Relaxed structures from a DFT study of a free-standing (100) film of 6 cation layers cut from monoclinic (P21/c) HfO2; with 4 H2O taken up on each face per 27 Å² cell

They can include metastable forms, forms that only their symmetry keeps from distorting, and reference structures, such as a clean host or a free molecule. Many lattices were held, and may come from another functional. Learned potentials proposed many of the starting structures, and made any amorphous part.

A film (16 H, 12 Hf and 32 O atoms), relaxed in r2SCAN+rVV10:
60
Lattice="5.1829 0 0 0 5.2489 0 0 0 34.2" pbc="T T F"
H 1.337 1.72 7.004
H 1.256 4.345 7.004
O 1.353 0.808 7.353
O 1.239 3.432 7.353
H 2.199 0.744 7.859
H 0.394 3.368 7.859
H 3.957 2.327 8.886
H 3.817 4.95 8.887
H 0.699 0.909 9.028
H 1.892 3.533 9.029
O 3.301 0.486 9.151
O 4.474 3.111 9.15
O 0.751 0.981 10.009
O 1.84 3.605 10.01
Hf 2.42 0.194 10.951
Hf 0.171 2.819 10.951
O 3.843 1.513 11.821
O 3.93 4.137 11.821
O 1.343 1.575 12.325
O 1.247 4.2 12.325
Hf 4.981 0.27 13.197
Hf 2.792 2.894 13.197
O 4.37 2.055 14.212
O 3.403 4.679 14.213
O 0.813 0.205 14.963
O 1.777 2.829 14.963
Hf 0.21 1.994 15.978
Hf 2.381 4.618 15.978
O 3.841 0.666 16.832
O 3.932 3.291 16.832
O 1.34 0.772 17.365
O 1.25 3.396 17.365
Hf 2.801 2.069 18.219
Hf 4.972 4.693 18.219
O 4.369 1.234 19.234
O 3.405 3.858 19.234
O 1.779 2.008 19.985
O 0.811 4.633 19.985
Hf 0.2 1.169 21
Hf 2.39 3.794 21
O 3.934 2.488 21.872
O 3.839 5.113 21.873
O 1.251 2.552 22.376
O 1.339 5.177 22.376
Hf 2.762 1.247 23.246
Hf 5.012 3.872 23.246
O 4.433 0.465 24.185
O 3.34 3.09 24.185
O 1.882 0.96 25.048
O 0.708 3.585 25.048
H 4.49 0.544 25.165
H 3.283 3.169 25.165
H 1.366 1.744 25.311
H 1.225 4.368 25.312
H 2.993 0.722 26.336
H 4.781 3.347 26.336
O 3.838 0.665 26.842
O 3.935 3.289 26.843
H 3.919 2.378 27.196
H 3.855 5.003 27.196
